According to vdW-DF-cx, Al3 B4 N4 P3 (space group R3m) has a near-Fermi-level density of states (DOS, window half-width ≈ 0.4 eV) of 0.092 states/eV per atom.

According to mBEEF, Al2 S1 Te2 (space group Imm2) has an E_form of -0.8 eV/atom.

At the DD-PBE0 level, magnesium mercury sulfide (MgHg₂S₃) (space group Cm) (Imm2 order) shows an onset of the high-absorption region (α ≥ 10/μm) of 2.720 eV, a power reflection coefficient at 589 nm of 20.69 %, a RI at 589 nm of 2.634, an optical extinction coefficient at a wavelength of 589 nm of 0.281, a RI at 193 nm of 2.417 and an optical extinction coefficient at a wavelength of 193 nm of 0.941.

According to r2SCAN+rVV10, magnesium palladium phosphide (Mg₂Pd₅P₂) (space group P4/mmm) has an E_form of -0.7 eV/atom.